DFT results

1. 3C-SiC (F-43m), Ru on Si's site: r2SCAN with HSE06 band edges ZPL of the conduction-band-to-defect transition (initial charge state +1) 1.20 eV, lattice relaxation energy for electron capture by the +1 charge state 0.24 eV, mean phonon energy Eph for capture of an electron by the +1 charge state 86 meV, Huang–Rhys factor S (lower bound, electron capture, q = +1) 2.8, classical barrier for electron capture by multiphonon emission at a center of charge +1 0.97 eV, emission FWHM at 300 K for electron capture in charge state +1 0.35 eV
2. tetragonal BaTiO3 (#99), P at the O position, site 1b, first coordination shell 2 × Ti, average site–Ti distance 2.05 Å: r2SCAN with HSE06 band edges (remark: the perfect host is probably unstable at 0 K; this method missed its lab check on levels) ZPL position for hole capture by a center of charge -1 2.24 eV, structural relaxation energy after a defect of charge -1 captures a hole 0.77 eV, avg. phonon energy (h⁺ capture at q = -1) 62 meV, Huang–Rhys factor (lower bound) for hole capture in the -1 charge state 12.3, classical NMP hole-capture barrier (initial charge state -1) 0.71 eV, emission linewidth at 300 K for hole capture by the -1 charge state 0.56 eV
3. cubic Y2O3 (Ia-3), Ca on Y's site, on the 8a site with 6 O neighbours at a mean 2.28 Å: HSE (remark: a lower state may be missing; a charge may not be stable; not checked against measurements) ZPL of the conduction-band-to-defect transition (initial charge state 0) 5.03 eV, lattice relaxation energy for electron capture by the 0 charge state 1.25 eV, mean phonon energy Eph for capture of an electron by the 0 charge state 48 meV, Huang–Rhys factor S (lower bound, electron capture, q = 0) 26.2, classical barrier for electron capture by multiphonon emission at a center of charge 0 2.85 eV, emission peak energy for radiative electron capture in charge state 0 3.78 eV
4. cubic Sc2O3 (#206), Cl at the O position: HSE (remark: this method missed its lab check on levels) ZPL position for hole capture by a center of charge 0 5.07 eV, structural relaxation energy after a defect of charge 0 captures a hole 1.12 eV, avg. phonon energy (h⁺ capture at q = 0) 62 meV, Huang–Rhys factor (lower bound) for hole capture in the 0 charge state 18.1, classical NMP hole-capture barrier (initial charge state 0) 3.49 eV, peak photon energy emitted if hole capture by the 0 charge state is radiative 3.95 eV
5. alpha-quartz GeO2 (P3121), Hf on Ge's site: r2SCAN with HSE06 band edges + a polaron self-interaction correction ZPL of the conduction-band-to-defect transition (initial charge state +1) 4.47 eV, lattice relaxation energy for electron capture by the +1 charge state 1.87 eV, mean phonon energy Eph for capture of an electron by the +1 charge state 43 meV, classical barrier for electron capture by multiphonon emission at a center of charge +1 0.90 eV, emission FWHM at 300 K for electron capture in charge state +1 0.81 eV
6. rhombohedral LiNbO3 (#161), Hf at the Li position: HSE ZPL position for hole capture by a center of charge +2 4.32 eV, structural relaxation energy after a defect of charge +2 captures a hole 0.58 eV, avg. phonon energy (h⁺ capture at q = +2) 88 meV, Huang–Rhys factor (lower bound) for hole capture in the +2 charge state 6.6, classical NMP hole-capture barrier (initial charge state +2) 6.08 eV, peak photon energy emitted if hole capture by the +2 charge state is radiative 3.75 eV
7. ferroelectric LiTaO3 (#161), Sn at the Ta position: r2SCAN with HSE06 band edges + a polaron self-interaction correction (remark: this method missed its lab check on levels) ZPL of the conduction-band-to-defect transition (initial charge state 0) 4.24 eV, lattice relaxation energy for electron capture by the 0 charge state 1.38 eV, mean phonon energy Eph for capture of an electron by the 0 charge state 54 meV, Huang–Rhys factor S (lower bound, electron capture, q = 0) 25.5, classical barrier for electron capture by multiphonon emission at a center of charge 0 1.47 eV, emission FWHM at 300 K for electron capture in charge state 0 0.73 eV
8. ScAl7N8 (Cm), O on N's site, an ordered alloy, on the 2a site with 3 Al + 1 Sc neighbours at a mean 1.92 Å: HSE (remark: a lower state may be missing; a charge may not be stable; this method missed its lab check on levels) ZPL position for hole capture by a center of charge 0 4.79 eV, structural relaxation energy after a defect of charge 0 captures a hole 1.23 eV, avg. phonon energy (h⁺ capture at q = 0) 71 meV, Huang–Rhys factor (lower bound) for hole capture in the 0 charge state 17.3, classical NMP hole-capture barrier (initial charge state 0) 2.57 eV, peak photon energy emitted if hole capture by the 0 charge state is radiative 3.56 eV
9. h-BN (P63/mmc), Cl on N's site: DD-RSH-CAM (remark: a charge may not be stable) ZPL of the conduction-band-to-defect transition (initial charge state +1) 3.63 eV, lattice relaxation energy for electron capture by the +1 charge state 1.62 eV, mean phonon energy Eph for capture of an electron by the +1 charge state 61 meV, Huang–Rhys factor S (lower bound, electron capture, q = +1) 26.5, classical barrier for electron capture by multiphonon emission at a center of charge +1 0.63 eV, emission peak energy for radiative electron capture in charge state +1 2.01 eV
10. MgO, Cr at the Mg position: r2SCAN with HSE06 band edges (remark: this method missed its lab check on levels) ZPL position for hole capture by a center of charge 0 4.84 eV, structural relaxation energy after a defect of charge 0 captures a hole 1.55 eV, avg. phonon energy (h⁺ capture at q = 0) 68 meV, Huang–Rhys factor (lower bound) for hole capture in the 0 charge state 22.6, classical NMP hole-capture barrier (initial charge state 0) 1.74 eV, emission linewidth at 300 K for hole capture by the 0 charge state 0.82 eV
11. ZnSe, Ti interstitial defect: DD-RSH-CAM (remark: a lower state may be missing; this method missed its lab check on levels) ZPL position for hole capture by a center of charge +1 2.10 eV, structural relaxation energy after a defect of charge +1 captures a hole 0.28 eV, avg. phonon energy (h⁺ capture at q = +1) 26 meV, Huang–Rhys factor (lower bound) for hole capture in the +1 charge state 10.6, classical NMP hole-capture barrier (initial charge state +1) 3.01 eV, peak photon energy emitted if hole capture by the +1 charge state is radiative 1.83 eV
12. ζ-Nb2O5, Zr at the Nb position: DD-RSH-CAM (remark: this method missed its lab check on levels) ZPL of the conduction-band-to-defect transition (initial charge state 0) 3.25 eV, lattice relaxation energy for electron capture by the 0 charge state 1.67 eV, mean phonon energy Eph for capture of an electron by the 0 charge state 55 meV, Huang–Rhys factor S (lower bound, electron capture, q = 0) 30.2, classical barrier for electron capture by multiphonon emission at a center of charge 0 0.38 eV, emission peak energy for radiative electron capture in charge state 0 1.58 eV